copper (Cu) [Fm-3m], Ta_Cu–Cl_Cu defect pair, supercell, N_sites = 108 by r²SCAN (remark: this method missed its lab check on indium's pairs in Cu and Ag; the interaction reaches far, so further shells and periodic images may matter) → binding energy (of the most stable configuration found, positive if they attract) 0.105 eV